First-principles data

Calculations on Pd<sub>5</sub>PtCu<sub>2</sub> (I4/mmm) with EAM (force field) yield a bulk elastic modulus of 172 GPa.
Calculations on CeScSi (I4/mmm) ((001) plane strained biaxially by -2%) with r2SCAN+SOC yield a net magnetic moment μ of 0.67 μB per atom.
With hybrid DFT (HSE06), we obtain for CN (Pnnm) a theoretical band gap of 5.23 eV.
Calculations on zinc rhodium oxide spinel with DD-RSH-CAM yield a theoretical band gap of 3.88 eV. Measurements on ZnRh2O4 (Fd-3m) find a band gap of 2.2 eV (spinel, approximate).